PBEsol + transition-state theory with r²SCAN vibrations run on PdSi [Pnma, no. 62], at stoichiometry (remark: the same calculation in r2SCAN missed its lab check on diffusion in compounds; a lower path may exist) finished: Arrhenius activation energy of the b-axis net-transport diffusion coefficient (not the tracer one) of Si at 300 °C = 1.91 eV, lg D of Si parallel to b at 100 °C, mass-transport diffusivity rather than tracer diffusivity, D in cm² s⁻¹ = -27.8, lg D of Si parallel to b at 300 °C, mass-transport diffusivity rather than tracer diffusivity, D in cm² s⁻¹ = -18.8, lg D of Si parallel to b at 400 °C, mass-transport diffusivity rather than tracer diffusivity, D in cm² s⁻¹ = -16.3
RPBE + transition-state theory with r²SCAN vibrations run on Mo5Si3 [I4/mcm, no. 140], at stoichiometry (remark: the same calculation in r2SCAN missed its lab check on diffusion in compounds; a lower path may exist) finished: local Arrhenius slope −k_B ∂ln D/∂(1/T) at 300 °C for net-transport, non-tracer D of Si along c = 2.17 eV, base-10 logarithm of the net-transport diffusion coefficient of silicon along [001], as distinct from its tracer value, in cm²/s at 100 °C = -31.6, base-10 logarithm of the net-transport diffusion coefficient of silicon along [001], as distinct from its tracer value, in cm²/s at 300 °C = -21.5, base-10 logarithm of the net-transport diffusion coefficient of silicon along [001], as distinct from its tracer value, in cm²/s at 400 °C = -18.6